| compound | space group | functional | Hill shear modulus [GPa] | Young's modulus (Voigt–Reuss–Hill average) [GPa] | elastic tensor component C11 [GPa] | elastic tensor component C12 [GPa] | elastic tensor component C13 [GPa] | elastic tensor component C33 [GPa] | experiment |
|---|---|---|---|---|---|---|---|---|---|
| SiC | P-6m2 | GFN1-xTB (tight binding) | 121.5 | 302.4 | 375.6 | 113.5 | 88.83 | 447.2 | SiC (6H, P63mc): Young's modulus 470 GPa (single crystal, 298 K, indentation on basal plane; platelets with minor 4H, indentation elastic recovery); SiC (α (mainly 6H), P63mc): shear modulus 183 GPa (ceramic, pressureless sintered with B, residual graphite, density 3.163 g/cm3, ultrasonic wave speeds) |